According to ωB97X-D3(BJ), the TiF3 + SiCl3F abstraction channel of the gas-phase TiF4 + SiCl3 reaction has a first reactant's reacting Ti–F bond length of 1.74 Å, a Mayer bond order of the reacting Ti-F bond in the first reactant of 0.98 and a Hirshfeld charge of Ti in the first reactant of 0.84 e.
At the ωB97X-D3(BJ) level, gaseous TiF4(PMe3) (name: tetrafluoro(trimethylphosphine)titanium) shows a distance between the central Ti atom and a coordinating F atom of 1.776 Å, a Ti–P distance of 2.643 Å, a F-Ti-F bond angle (min.) of 98 deg, a θ_max(F–Ti–F) of 118 deg, a min ∠F-Ti-P of 82 deg and a widest F–Ti–P angle of 180 deg.
According to ωB97X-D3(BJ), the gas-phase reaction TiF4 + HI → TiF3I + HF has a first reactant's reacting Ti–F bond length of 1.74 Å, a Mayer bond order of the reacting Ti-F bond in the first reactant of 0.98, a Hirshfeld charge of Ti in the first reactant of 0.84 e, a r(H-I) for the reacting bond of reactant 2 of 1.61 Å and a H–I Mayer bond order in the second reactant (reacting bond) of 0.99.
According to ωB97X-D3(BJ), an intermediate in the gas-phase exchange of ligands between HfF4 and TiCl4 to give HfClF3 and TiCl3F (singlet, with both the old and the new bonds) has a distance between the Ti and F atoms that become bonded in the reaction of 1.89 Å and a MBO of the Ti–F bond that forms in the reaction of 0.54.
At the ωB97X-D3(BJ) level, gaseous TiF2(NMe2)2⁻ (doublet, anion of: bis(dimethylamido)difluorotitanium) shows a distance between the central Ti atom and a coordinating F atom of 1.883 Å, a distance between the central Ti atom and a coordinating N atom of 1.976 Å, a fluorine–titanium–fluorine angle of 114 deg, a min ∠F-Ti-N of 109 deg, a widest F–Ti–N angle of 111 deg and a nitrogen–titanium–nitrogen angle of 103 deg.
According to ωB97X-D3(BJ), gaseous TiF(OH)⁻ (doublet, anion of: fluoro(hydroxo)titanium) has a Ti–F distance of 1.864 Å, a Ti–O distance of 1.848 Å and a F-Ti-O bond angle of 177 deg.
At the PBE0-D3(BJ) level, gaseous TiFCl3 shows an interatomic distance between the central titanium atom and the fluorine atom of the ligand of 1.731 Å, an interatomic distance between the central titanium atom and the chlorine atom of the ligand of 2.167 Å, a q_IAO of the central Ti of 1.34 e and a net Bader charge on the Ti center of 2.17 e.
According to ωB97X-D3(BJ), the transition state for conversion of TiF4 and N2H4 into Ti(NH2NH)F3 and HF by homogeneous vapor-phase protonolysis (singlet path) has a bond-breaking Ti···F distance of 2.30 Å, a Mayer bond order (MBO) of the Ti–F bond being broken of 0.32, a bond-breaking H···N distance of 1.44 Å, a Mayer bond order (MBO) of the H–N bond being broken of 0.25, a length of the forming Ti–N bond of 2.02 Å and a Mayer bond order of the incipient Ti···N bond of 1.11.